Calculated properties

Mg6MnGa2 [P-62m, No. 189], (10-10) face, 13.9 Å thick
functional: MS1
remark: not the ground state
work function: 3.79 eV

KInP [C2/m, No. 12], neutral missing indium atom (VIn), 36-atom supercell, referenced to the pure elements
functional: PBEsol
defect formation energy: 2.53 eV

Cd3ZnS2Se2 [Cmm2, No. 35]
functional: AM05
calculated widest gap near the Fermi level: 0.878 eV
calculated gap between filled and empty levels: 0.878 eV

Bi2InS4I [C2/m], Cl substituting for S (next to 1 Bi and 2 In), 1 in 24
functional: HSE06
remark: doubtful: it includes the strain energy of another functional's geometry
substitution energy: 0.41 eV

IrCoCuAl [F-43m, No. 216]
functional: PBEsol
lowest optical phonon at the zone centre (negative if imaginary): 166.5 cm⁻¹

Mg3TaTi2Os6 [Cmmm, No. 65]
functional: PET-MAD-S 1.6 (machine-learned potential)
shear modulus (Hill average): 80.59 GPa
Young's modulus (Hill average): 207.7 GPa
highest zone-centre vibration of the computed cell: 350.9 cm⁻¹
energy of mixing from MgTaOs2 and MgTiOs2 in the P4/mmm structure: -4.998 meV/atom
Poisson's ratio (Hill average): 0.289
longitudinal speed of sound in a polycrystal: 4.459 km/s

La2CuPd5Ni4 [Cmmm, No. 65]
functional: MACE-MPA-0 (machine-learned potential)
volume: 16.9 Å³ per atom

copper(II) aluminate [I41/amd, No. 141]
functional: SCAN+rVV10
density of states within about 0.4 eV of the Fermi level: 0.424 states/eV per atom
spin polarisation near the Fermi level: -97.22 %
largest spin moment on one atom: 0.672 μB

ScTiCo2 [P4/mmm], Nb substituting for Sc, 1 in 8
functional: PBEsol
substitution energy: 0.86 eV

SrMg2InGe [I4mm, No. 107], (100) face, 4.5 Å thick
functional: r2SCAN+SOC
surface energy: 0.84 J/m²

Ag2Cu2O3 [Fddd], N substituting for O (next to 4 Cu), 1 in 12
functional: HSE06
remark: doubtful
net spin moment of the cell: 1 μB
largest spin moment on one atom: 0.674 μB

ZrRuSb [F-43m], Pb substituting for Sb, 1 in 8
functional: AM05
density of states within about 0.4 eV of the Fermi level: 1.109 states/eV per atom